diffusion of the Ni self-interstitial along the (101) twin boundary in MnP-type NiSi was studied in r²SCAN (remark: not checked against measurements), where its segregation energy from the same defect in bulk NiSi (negative if bound) equals -1.58 eV.